According to PBEsol, 6-atom Ir nucleus on Ir(111) (homoepitaxy) (unreacted adsorbed state) (remark: the same calculation in r2SCAN+rVV10 missed its lab check) has an energy of the heaped or upright form less the flat-lying form of 1.07 eV. According to RPBE-D3//r2SCAN+rVV10, O3 adsorbed on α-cristobalite SiO2(101) with 4.9 Si-CH3 per nm² (coverage 0.61 per nm², reacted: CH3O3 (with CH3 from the surface, on Si)) (remark: not checked against measurements; other products may be lower) has a reactive adsorption energy from the gas (negative if exothermic) of -2.22 eV. According to rev-vdW-DF2, F substituting for one Rh atom at a depth of 4.3 Å in Rh(111) (remark: this method missed its lab check on pure metals) has an incorporation energy of F in place of Rh (F supplied by gaseous HF minus ½ H2, displaced atom going to crystalline Rh) of 3.85 eV. At the B2GP-PLYP-D3(BJ)//ωB97X-D3(BJ) level, the gas-phase dissociative ionization e⁻ + InH(NEtMe) → In(NEtMe) + H⁺ + 2 e⁻ (remark: not checked against measurements) shows a thermodynamic threshold (T = 0 K) of 14.49 eV. At the RPBE//rev-vdW-DF2 level, Ti(HBr)(NH2)Br* formation from Ti(NH3)Br2* on N/Ti-terminated TiN(100) (remark: this method puts whole depositions too far uphill) shows a reaction energy with each species adsorbed separately of 1.45 eV. At the rev-vdW-DF2 on r2SCAN+rVV10 geometries level, a single Ga adatom on suspended graphene with a Stone–Wales (55-77) defect (remark: not checked against measurements) shows a permeation barrier across the sheet, referenced to the landing site of 5.19 eV. At the r2SCAN on r2SCAN+rVV10 geometries level, a C atom (bonded to 2 H, O and C; C-O 1.46 Å, C-C 1.51 Å) of intact adsorbed Si(OEt)4 on pristine surface of amorphous InGaZnO4 (θ = 0.86 nm⁻²) (remark: one small patch, and a learned potential made the glass; at best metastable, as a reacted form is lower) shows a ground-state q_Bader(C) of 0.46 e, a QTAIM charge of C in the presence of the core hole, including the hole's charge of -0.61 e and an adsorbate's uptake of Bader electrons in response to core ionisation (overstates the charge transfer) of 0.13. According to r2SCAN, F at the Σ13 (31-40)[0001] symmetric tilt grain boundary in hcp Ru (preferred segregation site, areal solute density 1/0.83 nm⁻²) has a shortest F-Ru distance from the solute of 2.14 angstrom, a Bader partial charge of the F impurity atom of -0.70 e, a μ_Hirshfeld(F solute) of 0.00 Bohr magnetons and an atomic volume of the F solute (Voronoi) of 15.2 Å^3. At the a collision-limit estimate on PBE0-D3(BJ) level, the gas-phase reaction MoO2Cl2(NHMe2) → MoO2Cl2 + HNMe2 (remark: not checked against measurements) shows a log10 of an upper bound on the high-pressure rate constant in s⁻¹ at 200 °C of 9.2, a log10 of an upper bound on the high-pressure rate constant in s⁻¹ at 300 °C of 10.8 and a log10 of an upper bound on the high-pressure rate constant in s⁻¹ at 400 °C of 12.0. At the PBEsol (partly with r2SCAN force constants) + T-matrix and Boltzmann transport level, the point defect Na_Si in zinc-blende carborundum (1×10^20 uncharged defects per cm³, each with 3 unpaired electrons) (remark: the same calculation in r2SCAN missed its lab check; leaves out scattering by the defect's spin or reorientation; the change in the bonds probably reaches beyond the atoms calculated; from a small supercell, whose images affect the defect strongly) shows an average phonon-defect scattering rate at 2 THz of 0.62 ns⁻¹, an average phonon-defect scattering rate at 3 THz of 4.1 ns⁻¹, an average phonon-defect scattering rate at 4 THz of 26 ns⁻¹, an average phonon-defect scattering rate at 6 THz of 160 ns⁻¹, an average phonon-defect scattering rate at 8 THz of 130 ns⁻¹ and an average phonon-defect scattering rate at 12 THz of 120 ns⁻¹. According to r2SCAN with HSE06 band edges, the point defect Ti_i in alpha-aluminium trifluoride (R-3c, no. 167) (optimal growth conditions for doping, Ti at -0.13 eV on a chemical-potential scale where the pure element is 0) (remark: a lower state may be missing; the guest may have taken a host atom's site; an unsure finite-size correction; not checked against measurements) has an E_form at the VBM (q = +4) of -14.99 eV. According to ωB97M-V//ωB97X-D3(BJ), the gas-phase dissociative ionization e⁻ + HfCp(NH2)2 → Hf(NH2)2⁺ + Cp + 2 e⁻ (remark: not checked against measurements) has a thermodynamic threshold (T = 0 K) of 10.60 eV. At the r2SCAN level, N occupying the oxygen site in amorphous 1:4:1 In-Ga-Zn oxide (where the host O had bonds of 1.82 Å to Ga, 1.96 Å to Zn and 2.08 Å to In) (remark: a learned potential made the glass; not checked against measurements, and a related check on crystals missed; one site in one model) shows an O-vacancy filling reaction energy vs. ½N2 (q_empty = 0, q_filled = -1, EF at CBM, favorable below zero) of 0.73 eV and an O-vacancy filling reaction energy vs. ½N2 (q_empty = +2, q_filled = -1, EF at CBM, favorable below zero) of -0.51 eV. According to HSE06, wurtzite Al0.67Sc0.33N doped with 16.7% Y on the cation sites (unstressed, disorder represented by a single Al24Sc16Y8N48 quasirandom cell) (remark: the same calculation in r2SCAN+rVV10 missed its lab check) has a high-frequency dielectric constant perpendicular to the c axis of 5.08 and an ion-clamped dielectric constant parallel to c of 5.27. At the RPBE level, Sb substituting for Si at the (111) twin boundary in MnP-type NiSi (one solute atom per 1.14 nm²) (remark: not checked against measurements; the cut leaves faces that lie above the crystal's plain ones) shows a change in ideal work of separation per segregant atom, Rice-Wang thermodynamic model, segregant remaining at its as-fractured site (negative if embrittling) of -1.44 eV. According to rev-vdW-DF2, CH3CH(C)NCHC adsorbed on the Ni (111) facet (remark: this method missed its lab check) has a formation energy relative to CH4(g), NH3(g) and H2(g) of 5.73 eV. According to PBE0-D3(BJ)/SMD//B3LYP-D4, the aqueous cleavage of the Si-O bond of Si(OH)2(O⁻)-OSiH3 (a cluster model of SiO2 in an alkali) by H3PO4 (3 additional explicit waters, etchant concentration 1 mol/L, associative mechanism, alternative to the lowest-energy path located) (remark: this method missed its lab check) has a Gibbs free energy barrier at 25 °C (largest rise from the reactants or any preceding minimum) of 71.0 kJ mol⁻¹. At the transition-state theory on ωB97M-V//r2SCAN+rVV10 level, the reaction [C5H7O2]* + HfCp2Me2 → Me* + [C5H7O2]Hf(C5H5)2Me* (HfCp2Me2 = bis(cyclopentadienyl)dimethylhafnium) at a full inhibitor layer of acetylacetone (enol) (bound by Hacac + OH* → C5H7O2* + H2O; 3.3 per nm²), less one molecule per cell, on amorphous HfO2 with 6.7 OH/nm² (A = 1.19 nm², P = 10 Pa) (remark: not checked against measurements; an unconfirmed saddle; one patch of a glass that a learned potential made; with estimated vibrations) shows an Arrhenius parameter Ea for the rate constant from the adsorbed state at 250 °C of 1.40 eV, a log10(k/s⁻¹) from the adsorbed state at 250 °C of -2.2 and a log10 of the forward rate per site in s⁻¹ at 250 °C, ignoring the reverse reaction of -10.1. According to LDA, tetragonal (P42/nmc) ZrO2 with Zn on 3.12% of the cation sites and compensating vacancies on 1.56% of the O sites (clamped to the polar phase's (111) plane at 0% biaxial strain, in its own lowest orientation, one quasi-random Zr31ZnO63 cell) (remark: the same calculation in r2SCAN+rVV10 missed its lab check) has an εr^S (static, mean) of 40.2, a clamped out-of-plane static dielectric constant, with the fourfold axis tilted about 55° from the normal of 38.6, a minimum principal value of the static relative permittivity tensor at fixed strain of 20.8, an intermediate principal clamped static permittivity ε^S of 49.8 and a highest principal static k value at fixed strain of 50.0. At the ωB97M-V/SMD//B3LYP-D4 level, the reaction of the SiGe oxide model cluster SiF3-OGe(OH)3 with HF and H3O⁺ in water that breaks the Si–O bond (explicit solvation by 3 extra waters, 1 molar etchant in preassociated form, associative channel) (remark: this method missed its lab check) shows a free energy of the pre-reaction complex with respect to the isolated reactants at 25 °C of 20.5 kJ mol⁻¹, a Gibbs free energy of the first transition state (Si-F bond formation and H transfer) relative to the separated reactants at 25 °C of 37.9 kJ mol⁻¹, a ΔG of the first intermediate (adduct) vs. separated reactants at 25 °C of 9.8 kJ mol⁻¹, a ΔG of TS2 vs. separated reactants (Si–O formation, 25 °C) of 29.7 kJ mol⁻¹, a ΔG of the second intermediate vs. separated reactants (adduct, 25 °C) of 27.2 kJ mol⁻¹ and a Gibbs free energy of the third intermediate (adduct) relative to the separated reactants at 25 °C of 10.8 kJ mol⁻¹. At the r2SCAN+rVV10 level, Zn on Sn's site in free-standing monolayer SnS (puckered) (remark: depends on the cell's size; the carrier is lower when delocalised; one charge is never the lowest in HSE06 (negative U); an unsure charge correction; such values missed their lab check) shows a double donor level (2+/+) above Ev of -0.11 eV, a double donor level (2+/+) below Ec of 1.98 eV and a (+2/+1) charge transition level relative to the vacuum level of -5.06 eV. According to r2SCAN, a self-trapped hole center in the peroxide configuration (q = +2) in amorphous In-Ga-Zn oxide (2:3:1 cation ratio) (within a few Å of an O site at EV, initially d(O–Zn) = 1.90, 1.92 Å and d(O–In) = 2.07 Å) (remark: a learned potential made the glass; not checked against measurements, and a related check on crystals missed; one site in one model; the holes would rather be in the valence band) has a transition level (2+/0) below Ec of 1.42 eV and a transition level (2+/0) above Ev of -0.03 eV. At the rev-vdW-DF2 level, an ordered monolayer of the aminosilane C8H21NSi (O-H* + R-SiMe2(NMe2) → O-SiMe2R* + HNMe2, R = butyl) on hydroxylated α-Al2O3(0001) surface with 15.3 bridging OH groups per nm² (molecules packed at 3.41 per nm², 2 to a cell) (remark: this kind of calculation missed its lab check; such tilts were far too large) shows an average chain tilt angle with respect to the surface normal of 24 degrees. According to r2SCAN+rVV10, ZrCl4 on freestanding 1L-WSe2 (undissociated, 0.66 molecules/nm²) has a distortion energy of the surface on adsorption of 0.00 eV, an energy cost of distorting the adsorbate from its free geometry to its adsorbed geometry of 0.02 eV, an adsorbate-surface interaction energy E_int at the adsorbed geometry of -0.48 eV, a non-local dispersion part of the adsorption energy of -0.35 eV, a ΔZPE of adsorption of 0.01 eV and a maximum adsorbate vibrational wavenumber (harmonic approximation) of 419 1/cm.